{"compound": "SnPbSi4C3Ge3", "space_group": "Cm", "method": "r²SCAN", "average distance from Sn to its 2 nearest neighbors [Å]": 2.172, "average distance from Pb to its 2 nearest neighbors [Å]": 2.441}
{"compound": "Sn2Pb2Si4C5Ge3", "space_group": "Pm", "method": "r²SCAN", "average distance from Sn to its 2 nearest neighbors [Å]": 2.174, "average distance from Pb to its 2 nearest neighbors [Å]": 2.343}
{"compound": "SnPbSi4C5Ge", "space_group": "Cm", "method": "r²SCAN", "average distance from Sn to its 2 nearest neighbors [Å]": 2.200, "average distance from Pb to its 2 nearest neighbors [Å]": 2.240}